Calculated properties

compound, space group, system, theory, remark, result
orthorhombic Ti2TaC3, #62, dilute Ca dopant, r2SCAN meta-GGA, -, enthalpy of solution of Ca 1.96 eV; solution energy of Ca at the solubility limit 2.43 eV; Ca impurity relaxation volume Ω_rel 7.5 Å3
Mg2ZnO3, Cmc21, -, HSE06 hybrid DFT, -, "n-type Fermi surface complexity factor N_v*K* from HSE06 1; smallest principal electron effective mass (HSE06) 0.35 m0; HSE06 electron effective mass along the heaviest direction 0.35 m0; assured Fermi surface complexity factor for electrons from HSE06 1; assured DOS mass m_d* for electrons from HSE06 0.35 m0; min[E_CB2(k) − E_CB1(k)] for k near the CBM (HSE06, up to 5 eV) 4.56 eV"
La7LuTa8O8N16, Cm, (120) surface, r2SCAN meta-GGA, may be polar, surface energy per unit area 1.55 J m-2
(100) monoclinic NiOsSb6 surface, #12, non-spin-polarized, r2SCAN+rVV10, -, electron work function 4.53 eV